Simulation summary

When Ca₅La₃S₈ (space group R-3m) is calculated with r2SCAN, the formation energy from the elements is -2.40 eV/atom.
We ran r2SCAN on Li₆O₇Sn₂ (space group P-1) and found that its volume is 10.2 Å^3/atom.
We ran r2SCAN on Cu₂Se₂Sr (space group P-3m1) and found that its volumetric mass density is 5.88 g/cm3, its energy relative to competing phases is 68 meV atom⁻¹ and its cohesive energy (E_coh) is 3.91 eV/atom.
When Ga₂O₄V (space group Imma) is calculated with r2SCAN+U, the G is 83 GPa and the Young's modulus E is 219 GPa.
When the (10-12) surface of GdMg5Sb4 (space group P-3m1) is calculated with r2SCAN, the workfunction is 2.89 eV.
When ZrSi2O6 (space group C2/c) (compare: mixture) is calculated with LDA, the LDA-calculated energy gap is 5.08 eV.
We ran r2SCAN on the (001) facet of monazite-type lanthanum chromate(V) and found that its surface energy γ is 0.50 J m⁻².
When Cl₆LiRb₂Sb (space group Fm-3m) is calculated with AFQMC on cohesion (with the RPA's size correction), the AFQMC cohesive energy is 3.173 eV/atom and the proportion of the cohesion energy arising from correlation effects is 36 %.